DFT results

distrontium cuprate (Immm), neutral strontium vacancy, 30 atoms/cell; PBE; density of states within about 0.4 eV of the Fermi level 0.172 states/eV per atom
PtRu (R-3m), (0001) biaxial strain ε = +1% (a {111} plane of the underlying cubic structure); LDA; density of states within about 0.4 eV of the Fermi level 1.295 states/eV per atom
Cu2Ni (Immm), neutral nickel vacancy, 27 atoms/cell; r2SCAN (remark: doubtful); density of states within about 0.4 eV of the Fermi level 0.719 states/eV per atom
zirconium tribromide (P6_3/mcm); PW91 (remark: doubtful); density of states within about 0.4 eV of the Fermi level 0.328 states/eV per atom
molybdenum mononitride (P6_3/mmc); PBEsol; density of states within about 0.4 eV of the Fermi level 0.405 states/eV per atom
Ag7Cu6Al (Pm), neutral Cu vacancy (site 6 of 6), 28-atom cell; LDA; density of states within about 0.4 eV of the Fermi level 0.290 states/eV per atom
Ge2HfS2Zr (P4mm), neutral zirconium vacancy, 24 atoms/cell; PBEsol; density of states within about 0.4 eV of the Fermi level 0.222 states/eV per atom
CoPtSi2 (Pmc21); PBE; density of states within about 0.4 eV of the Fermi level 0.266 states/eV per atom
BCLa (I4mm); r2SCAN+SOC; density of states within about 0.4 eV of the Fermi level 0.383 states/eV per atom
4H-silver, neutral vacancy (site 2 of 2), 36 atoms/cell; SCC-DFTB (tight binding); density of states within about 0.4 eV of the Fermi level 0.353 states/eV per atom
SSe7Sn2Ta2, two-dimensional (2D) nanosheet; PBEsol; density of states within about 0.4 eV of the Fermi level 0.336 states/eV per atom; energy of mixing from TaSnS4 and TaSnSe4 as such sheets -4.327 meV/atom
Ir4SiGe3 (R3), Ni substituting for Si, 1 in 4; r2SCAN; density of states within about 0.4 eV of the Fermi level 0.386 states/eV per atom
Si3CGe2 (P3m1), neutral F interstitial, 24-atom cell; PBEsol; density of states within about 0.4 eV of the Fermi level 0.194 states/eV per atom
Co3PtSi4 (R3); LDA; density of states within about 0.4 eV of the Fermi level 0.361 states/eV per atom
alpha-tin (Fd-3m), neutral oxygen interstitial, 32 atoms/cell; PBEsol; density of states within about 0.4 eV of the Fermi level 0.083 states/eV per atom
CGe3Si4 (P-43m), aluminum replacing silicon, 25% Al substitution; rSCAN; density of states within about 0.4 eV of the Fermi level 0.248 states/eV per atom
Se4Ta3 (C2/m); PBE; density of states within about 0.4 eV of the Fermi level 0.472 states/eV per atom
CNNbTi (P4/mmm); rev-vdW-DF2; density of states within about 0.4 eV of the Fermi level 0.404 states/eV per atom
Cu3Au-type Au3Li, palladium replacing lithium, 12.5% Pd substitution; LDA (remark: doubtful); density of states within about 0.4 eV of the Fermi level 0.282 states/eV per atom
C2Hf3N2Zr3 (P1), neutral nitrogen self-interstitial, 30 atoms/cell; r2SCAN; density of states within about 0.4 eV of the Fermi level 0.354 states/eV per atom
C15 ZrMo2 (Fd-3m), Ta substituting for Zr, 1 in 8; vdW-DF-cx; density of states within about 0.4 eV of the Fermi level 0.637 states/eV per atom
Ge2HfS8Zr (P422), nitrogen replacing sulfur, 12.5% N substitution; PBE; density of states within about 0.4 eV of the Fermi level 0.271 states/eV per atom
1T-PtSe2 (P-3m1), neutral H interstitial, under +1.5% of biaxial strain in the (0001) plane, 27-atom cell; PBE; density of states within about 0.4 eV of the Fermi level 0.269 states/eV per atom
FeLiP (P4/nmm); SCAN; density of states within about 0.4 eV of the Fermi level 0.550 states/eV per atom